| crystal | symmetry | case | theory | remark | highest phonon wavenumber at q = 0 (without LO–TO splitting) [cm-1] |
|---|---|---|---|---|---|
| intermetallic ScCo4Zn | F-43m | under uniaxial strain of +4.5% in the [111] direction | PET-OMat-S (machine-learned potential) | without LO-TO splitting | 336 |
| SrAg5Ga | I-4m2 | - | SevenNet-l3i5 (machine-learned potential) | without LO-TO splitting | 167 |
| intermetallic SrCuGa | P63/mmc | - | PET-OMAD-S (machine-learned potential) | without LO-TO splitting | 191 |
| In6GaN2As5 | R3m | - | PET-OMAD-S (machine-learned potential) | without LO-TO splitting | 512 |
| sodium strontium lanthanum selenide NaSr2LaSe4 | P2/m | fixed NaSr2LaS4 cell | DFT (PBEsol) | without LO-TO splitting | 212 |
| BrCl2In | C2/m | applied [010]–[001] shear of +1.5% | r²SCAN+D3(BJ) | without LO-TO splitting | 282 |
| ordered In0.25Al0.75As0.5Sb0.5 | R3m | - | PET-MAD-S 1.6 (machine-learned potential) | without LO-TO splitting | 367 |
| intermetallic LaScNi2Sn2 | P-3m1 | applied [11-20]–[0001] shear of +0.75% | HSE06 hybrid DFT | without LO-TO splitting | 234 |